Rh contact on BeTe(110) / r2SCAN meta-GGA / γ_int: 0.57 J/m^2
NiGa on Ge(111) / r2SCAN meta-GGA / γ_int: 0.74 J/m^2
TiAl contact on 4H-SiC(000-1) / r2SCAN meta-GGA / γ_int: 0.69 J/m^2
CoAl on diamond(111) / r2SCAN meta-GGA / γ_int: 3.57 J/m^2
RhO2 contact on SiGe(100) / r2SCAN meta-GGA / γ_int: -5.00 J/m^2
ScH2 on GaN(000-1) / r2SCAN meta-GGA / γ_int: -0.74 J/m^2
Zr3Ga2 contact on AlSb(001) / r2SCAN meta-GGA / γ_int: 0.33 J/m^2
VRh3 contact on α-Ga2O3(11-20) / r2SCAN meta-GGA / γ_int: 1.04 J/m^2
CaGe contact on AlGaN2(0001) / r2SCAN meta-GGA / γ_int: 1.21 J/m^2
LaPd3 contact on AlN(0001) / r2SCAN meta-GGA / γ_int: 1.73 J/m^2
Ta2Si contact on SiGe(100) / r2SCAN meta-GGA / γ_int: 1.36 J/m^2
ZrRu2 contact on 4H-SiC(000-1) / r2SCAN meta-GGA / γ_int: 0.88 J/m^2
VSi2 contact on AlN(000-1) / r2SCAN meta-GGA / γ_int: 2.61 J/m^2
Ti2Ga on 4H-SiC(000-1) / r2SCAN meta-GGA / γ_int: 1.14 J/m^2
V2AlC on SiGe(110) / r2SCAN meta-GGA / γ_int: 0.79 J/m^2
LaSi contact on ZnS(110) / r2SCAN meta-GGA / γ_int: -0.89 J/m^2